Simulation summary

Task: estimate the r2SCAN meta-GGA result for trigonal In₂Mg₂S₅ [P3̄m1].
Answer: high-frequency dielectric constant ε_∞ (r2SCAN) 5.26

Task: estimate the r2SCAN meta-GGA result for trigonal V₂Ca₄O₉ [P3̄c1].
Answer: high-frequency dielectric constant ε_∞ (r2SCAN) 4.39

Q: What does r2SCAN meta-GGA give for monoclinic Al₃GaN₄ [Pm]?
A: The high-frequency dielectric constant ε_∞ (r2SCAN) is 4.47.

Q: What does r2SCAN meta-GGA give for triclinic ZrSr₄N₄ [P1̄]?
A: The high-frequency dielectric constant ε_∞ (r2SCAN) is 5.68.

Q: What does r2SCAN meta-GGA give for orthorhombic CaSiSbP [I2₁2₁2₁]?
A: The high-frequency dielectric constant ε_∞ (r2SCAN) is 10.03.

Q: What does r2SCAN meta-GGA give for cubic BeHg₃Te₄ [P4̄3m]?
A: The high-frequency dielectric constant ε_∞ (r2SCAN) is 11.57.

Task: estimate the r2SCAN meta-GGA result for tetragonal Sr₅B₄TeO₁₄ [P4/mnc].
Answer: high-frequency dielectric constant ε_∞ (r2SCAN) 3.09

Q: What does r2SCAN meta-GGA give for AgGa2AsSe2 [I-4m2]?
A: The high-frequency dielectric constant ε_∞ (r2SCAN) is 9.35.

Q: What does r2SCAN meta-GGA give for tetragonal InCu₂BSe₄ [I4̄]?
A: The high-frequency dielectric constant ε_∞ (r2SCAN) is 9.33.

Q: What does r2SCAN meta-GGA give for orthorhombic LiGe₂N₃ [Cmc2₁]?
A: The high-frequency dielectric constant ε_∞ (r2SCAN) is 4.81.

Task: estimate the r2SCAN meta-GGA result for calcite-type MgCO₃.
Answer: high-frequency dielectric constant ε_∞ (r2SCAN) 2.67

Q: What does r2SCAN meta-GGA give for Ag2CdGeS4 [Pmn21]?
A: The high-frequency dielectric constant ε_∞ (r2SCAN) is 6.28.

Q: What does r2SCAN meta-GGA give for ZnSc2O4 [Fd-3m]?
A: The high-frequency dielectric constant ε_∞ (r2SCAN) is 4.15.

Q: What does r2SCAN meta-GGA give for triclinic Ga₇Cu₈BO₁₆ [P1]?
A: The high-frequency dielectric constant ε_∞ (r2SCAN) is 5.30.

Q: What does r2SCAN meta-GGA give for triclinic Mo₄Cs₂O₁₃ [P1̄]?
A: The high-frequency dielectric constant ε_∞ (r2SCAN) is 3.43.

Q: What does r2SCAN meta-GGA give for orthorhombic MgCa₃O₄ [Cmmm]?
A: The high-frequency dielectric constant ε_∞ (r2SCAN) is 3.48.

Task: estimate the r2SCAN meta-GGA result for monoclinic BeNa₂B₂O₅ [C2/c].
Answer: high-frequency dielectric constant ε_∞ (r2SCAN) 2.43

Task: estimate the r2SCAN meta-GGA result for orthorhombic Lu₂Ba₂O₅ [Pbam].
Answer: high-frequency dielectric constant ε_∞ (r2SCAN) 3.94

Q: What does r2SCAN meta-GGA give for MgZn7Se8 [F-43m]?
A: The high-frequency dielectric constant ε_∞ (r2SCAN) is 6.11.

Q: What does r2SCAN meta-GGA give for monoclinic NbAlO₄ [C2/m]?
A: The high-frequency dielectric constant ε_∞ (r2SCAN) is 3.87.

Task: estimate the r2SCAN meta-GGA result for orthorhombic Cd₄OS₃ [Pmn2₁].
Answer: high-frequency dielectric constant ε_∞ (r2SCAN) 5.58

Task: estimate the r2SCAN meta-GGA result for BaNpO4(OH)·H2O [P-1].
Answer: high-frequency dielectric constant ε_∞ (r2SCAN) 3.34

Q: What does r2SCAN meta-GGA give for orthorhombic IrPTe [Pbca]?
A: The high-frequency dielectric constant ε_∞ (r2SCAN) is 17.37.

Q: What does r2SCAN meta-GGA give for orthorhombic SrI₂ [Pbca]?
A: The high-frequency dielectric constant ε_∞ (r2SCAN) is 3.62.